DFT results

PtPd5As in P4/mmm, neutral Pd vacancy (11-fold site), 28-atom cell by rev-vdW-DF2 -> density of states N(E) averaged over approximately EF ± 0.4 eV 0.862 states/eV per atom
Ca3Bi2Sb in #193 by HSE12 -> calculated VBM–CBM gap 0.00 eV
Hf2SnGeO8 in #12, neutral V_O center (next to 1 Ge and 2 Hf), relative to the pure elements, supercell of 36 atoms by HSE06 (remark: doubtful: it includes the strain energy of another functional's geometry) -> formation energy 5.45 eV
Pd2Au7 in #162 by revTPSS -> calculated VBM–CBM gap 0.00 eV
RbPbTlBr6 in #149, (11-20) slab, 11.3-Å-thick slab by PBEsol+D3(BJ) (remark: doubtful: it includes the strain energy of another functional's geometry) -> E_surf 0.22 J/m²
InCu3Au4Sn4 in #12, (100) slab, 19.9-Å-thick slab by GAM -> WF 4.24 eV
Pb3SnS4 in Pm by rVV10 -> unit cell dimension a 6.021 Å, b-axis lattice constant 4.241 Å, lattice constant c 8.483 Å
Ag2HgSiOTe2Se in Cm by M06-SX (remark: doubtful: it includes the strain energy of another functional's geometry) -> mixing enthalpy with respect to Cm Ag2HgSiOTe3 and Cm Ag2HgSiOSe3 0.186 meV/atom
Mg4Zn2S4TeSe in #8 by PBEsol -> average distance between Se and its 4 nearest neighbours 2.524 Å, average distance between Te and its 4 nearest neighbours 2.680 Å
ZrTi2Se6, neutral V_Se center (next to 1 Ti and 2 Zr) in a sheet, 27-site supercell by r2SCAN+D3(BJ) -> calculated largest spacing between adjacent energy levels near the Fermi level 0.731 eV, calculated HOMO-LUMO gap 0.000 eV
Ba2NH in P-3m1, (11-20) surface, 3.9 Å film by MS1 -> EA 0.85 eV
La4Ni3Pb4 in R3, neutral Ni-on-La antisite (7-fold site), 33-atom cell by PBEsol -> density of states N(E) averaged over approximately EF ± 0.4 eV 0.745 states/eV per atom